First-principles data

At the optB88-vdW//r2SCAN+rVV10 level, the reaction Hf(NMe2)4 → Hf(NMe2)3* + NMe2* (Hf(NMe2)4 = tetrakis(dimethylamido)hafnium) at a full inhibitor layer of 2,2,6,6-tetramethyl-3,5-heptanedione (enol) (bound by Hthd → C11H19O2* + ½ H2; 1.9 per nm²) on clean Ru(0001) (1.57 nm² cell) (remark: not checked against measurements; from a constrained structure, not a true saddle) shows a ΔETS (vs. separated reactants) of 4.28 eV, an Ea from the adsorbed state of 5.15 eV and a ΔE‡ shift of the TS level by the inhibitor (inhibited − uninhibited, best site on each) of 6.84 eV.

According to r2SCAN+rVV10, t-phase HfO2 (P42/nmc) with 6.25% Eu (cation-site basis) and 1.56% compensating O vacancies (O-site basis) (stress-free, one quasi-random Hf30Eu2O63 cell) (remark: the tetragonal cell is distorted, and is tetragonal only on average) has a cell volume per cation of 33.40 Å3.

According to ωB97M-V/SMD//B3LYP-D4 with no outer waters, aqueous [Cu(C3H2O4)(OH)(H2O)2]⁻ (square pyramidal, doublet, ligand bound by 2 carboxyl O; ligand, in any protonation state: malonate) has an IAO charge on Cu of 1.40 e, an intrinsic atomic orbital charge on the malonate ligand of -1.72 e, an IAO charge per coordinated H2O (avg.) of 0.05 e, an IAO charge on the hydroxide ligand of -0.79 e, a max q_IAO(H) of 0.432 e and a net spin population (α − β) on Cu of 0.73.

At the r2SCAN with semicore states level, a Zn atom (bonded to 4 O at 1.88 to 2.27 Å) in low-density amorphous InGaZnO4 (4.75 g/cm³) (defect-free, quenched sample 5) (remark: such values missed their lab check; a learned potential made the glass) shows a zinc-67 quadrupolar coupling C_Q of -31.6 MHz.

At the optB88-vdW//rev-vdW-DF2 level, CH3CCHCCH3(ads) → CH3CCHCCH2(ads) + H(ads) on θ-CuAl2(001) (Al termination, O precoverage 10.9 nm⁻²) (1.46 nm² cell) (remark: not checked against measurements; the surface itself rearranges; the layer rearranges into a higher form than its reference, and a lower one may exist; the layer has a lower arrangement that the search missed; may include a further rebuilding of the surface) shows a reaction energy at infinite separation of the adsorbed species of -0.61 eV.

At the RPBE//rev-vdW-DF2 level, the splitting of surface-bound SiOC(CH3)(CHC(CH3)(O)) into surface-bound acac and one Si adatom on the (211) face of Ir (acac: acetylacetonate) (remark: not checked against measurements) shows a reaction energy at infinite separation of the adsorbed species of -0.11 eV.

At the PBE0-D3(BJ)//ωB97X-D3(BJ) level, the loss of F⁻ from RuO3F2 on gas-phase electron attachment to leave neutral RuO3F (remark: not checked against measurements; the double hybrid and the other functionals disagree) shows a thermodynamic threshold energy at 0 K of -1.52 eV.

According to r2SCAN+rVV10, a full inhibitor layer of 3-hexyne (bound by hexyne + H* → C6H11*) on model native oxide of Cu: Cu2O(100), bridging OH coverage 5.6 per nm² (1.43 nm² cell, 2.8 molecules per nm²) (remark: this layer may not form) has a largest gap diameter with the least tightly bound molecule missing of 5.0 Å, a θ_vdW of 0.89, a diameter of the largest pinhole in the layer of 1.8 Å and a mean vertical distance from the surface to the molecules' topmost atoms of 4.5 Å.

At the RPBE ΔSCF on r2SCAN+rVV10 geometries level, an F atom (bonded to 2 W of the surface) of reacted NF3 (split into N (on W) and 3 × F (on W)) on clean W(110) (coverage 0.88 per nm²) (remark: not checked against measurements; other products may be lower) shows a F 1s core-electron binding energy shift (ΔCEBE) relative to F bound to N in an isolated NF3 molecule once the adsorbate-free substrate's work function is added of -5.59 eV.

According to DD-r2SCAN, the (Te_Si + V_Si) complex in diamond cubic elemental silicon (Fd-3m, no. 227) (net spin 2 μB at charge 0 and 1 μB at charge -1) (remark: the spin is unsure; such values missed their lab check) has a vertical optical transition energy for electron ionization at q = -1 of 0.37 eV, a vertical transition energy for radiative hole capture, initial charge state -1 of 0.77 eV and a vertical excitation energy from the VBM to the defect level, initial charge state 0 of 1.13 eV.

At the GGA-PBEsol level, Pd 2-atom cluster on the bare (001) face of tetragonal W2N (β-Mo2N-type) (lowest flat-lying form) (remark: the flat form may be barely stable, or a saddle; the surface is metastable, as it has a lower form) shows a shortest intracluster Pd–Pd distance of 2.51 Å, a shortest bond length to surface W of 2.57 Å, a net atomic charge summed over the cluster, Bader method of -0.61 e, a Hirshfeld net spin population N↑ − N↓ of the cluster of 0.0 Bohr magnetons and a cluster adhesion energy referenced to the unrelaxed gas-phase cluster in its supported shape (positive means bound) of 6.83 eV.

According to LC-ωPBE-D3(BJ)/SMD//B3LYP-D4, H2PO4⁻ attack on a Si(OH)F2-OSiH3 cluster representing SiO2 with Si–O bond rupture in aqueous medium (3 further explicit waters, etchant at 1 mol/L, associative path) (remark: this method missed its lab check) has a reactant-complex free energy at 25 °C, referenced to the free reactants of 0.6 kJ mol⁻¹, a G(TS1) − G(separated reactants) for Si–O formation at 25 °C of 7.3 kJ mol⁻¹, a ΔG of the adduct intermediate with respect to the separate reactants at 25 °C of -2.1 kJ mol⁻¹, a G(TS2) − G(separated reactants) for Si–O bond breaking with H transfer at 25 °C of 30.7 kJ mol⁻¹ and a ΔG of the product complex vs. separated reactants (25 °C) of 11.5 kJ mol⁻¹.

According to rev-vdW-DF2//r2SCAN+rVV10, the reaction OH(surface) + 1/2 Cl2(g) → Cl(surface) + 1/2 O2(g) + 1/2 H2(g) on hydroxylated bixbyite In2O3(111) (3.4 bridging OH nm⁻²) after exchange of 1.1 OH nm⁻² for Cl (1.78 nm² cell) (remark: not checked against measurements) has an average reaction energy from zero to this coverage of 0.62 eV.

According to transition-state theory on r2SCAN+rVV10, the reaction Si-F + H2 → Si-H + HF of one molecule with one Si-F bond in 7 at.% F-doped silica glass (SiOF) modeled as Si36F8O68 (at one 1.59 Å bond picked for a low transition state, with the attacked Si bonded to F at 1.59, O at 1.61, O at 1.61 and O at 1.61 Å, and the leaving F to 1 Si) (remark: not checked against measurements; the glass is a bond-switching model; may be several orders of magnitude too high; no tunnelling or back reaction) has a log₁₀ k (k in s⁻¹, from the reactant complex, 25 °C) of -33.5 and a log10 of the reaction rate per bond in s⁻¹ at 25 °C, in equilibrium with the gas at 1 bar of -36.3.

According to RPBE//rev-vdW-DF2, cleavage of oxygen from surface-bound CH3O, with CH3 and O both staying adsorbed, on C54-TiSi2(111) terminated by silicon has a forward activation barrier from the adsorbed reactant of 1.38 eV.

At the r2SCAN+rVV10 level, wurtzite-type AlN with magnesium substituted on 8.33% and silicon on 8.33% of the cation sites ((0001) film at 0% biaxial strain, one quasi-random Al40Mg4Si4N48 cell) shows a cell volume per cation of 20.86 Å3, a ratio of lattice constants c/a of 1.603, a mean wurtzite internal parameter u of 0.3817 and a σ∥ (mean in-plane stress, tensile positive) of 0.0 GPa.

According to a collision-limit estimate on ωB97M(2)//PBE0-D3(BJ), the gas-phase reaction [Ge(OEt)2]2 → 2 Ge(OEt)2 (remark: not checked against measurements) has a log₁₀ of the upper-bound high-pressure-limit rate coefficient in s⁻¹ at 200 °C of 8.2, a log₁₀ of the upper-bound high-pressure-limit rate coefficient in s⁻¹ at 300 °C of 10.2 and a log₁₀ of the upper-bound high-pressure-limit rate coefficient in s⁻¹ at 400 °C of 11.6.

At the r2SCAN molecular dynamics level, the recoil ejection of N from the surface of bare AlN(10-10) (kick 25° from the outward normal at a random open azimuth to the N atom, which has 3 N-Al bonds to the surface and is outermost, 0.93 nm² cell at 0 K, one trajectory after a recoil of 10.47 eV) shows a vertical rise Δz of N at 5.4 fs of 0.57 Å, a vertical rise Δz of N at 10.84 fs of 1.06 Å, a vertical rise Δz of N at 18.17 fs of 1.54 Å, a vertical rise Δz of N at 27.54 fs of 2.03 Å, a vertical rise Δz of N at 38.91 fs of 2.51 Å and a vertical rise Δz of N at 54.6 fs of 3.07 Å.

According to rev-vdW-DF2//r2SCAN+rVV10, the reaction SiH4(g) → SiH3* + H* (dissociative adsorption; SiH3 goes to the Ge atom and H to the Si atom) at the two atoms of one dimer (bare Si and bare Ge) on clean Si0.75Ge0.25(001)-2×1, strained to the lattice of Si (−1.0%) (2.36 nm² cell) (remark: r2SCAN+rVV10 missed its lab check on barriers; one random arrangement of the alloy) has an activation barrier from the adsorbed state of 0.48 eV, a relative energy of the transition state (zero = separated reactants) of 0.10 eV, a reverse activation energy of 1.71 eV and an overall barrier height, largest energy difference between any state and a later, higher one of 0.48 eV.

At the r2SCAN+rVV10 level, polar o-ZrO2 with 3.12% of the cations replaced by Ba and 1.56% of the O sites left vacant as compensation ((111) film at -2% biaxial strain, one quasi-random Zr31BaO63 cell) (remark: not checked against measurements) shows a mean strain-clamped static permittivity, electronic plus ionic of 24.2, an ε⊥ (static, normal to the film plane, fixed strain) of 25.6, an ε∞ (mean) of 5.04, a static dielectric tensor component ε11 at fixed strain, with 1 along the long axis a of 20.8, a static relative permittivity εr along the b axis at constant strain of 24.3 and a static dielectric constant parallel to the polarization axis c at constant strain of 27.5.

According to CCSD(T)//ωB97X-D3(BJ), the gas-phase dissociation SiH2(nPr) → SiH(nPr) + H (remark: not checked against measurements) has a ΔE_diss(0 K) of 2.85 eV.

At the r2SCAN meta-GGA level, a stack of amorphous HfO2 between W(110) electrodes with 6.2 extra O atoms/nm² (interface 1) (remark: one small model of the interface; the same calculation in HSE06 failed its lab check) shows an n-type Schottky barrier height (metal Fermi level to oxide CBM) of 1.08 eV.

At the DFT-LDA level, Al/W co-substituted Pca2₁ Hf0.5Zr0.5O2 (Al on 6.25% of cation sites, W on 3.12% of cation sites) (stress-free, one quasi-random Zr15Hf14Al2WO64 cell) (remark: not checked against measurements) shows a lattice parameter a of 5.196 Å, a cell parameter b of 4.963 Å and a c-axis length of 4.994 Å.

According to r2SCAN+rVV10, a 2-atom Ir cluster on bare MgO(100) (unreacted with the surface) (remark: this method missed its lab check) has an energy of the heaped or upright form less the flat-lying form of 0.11 eV.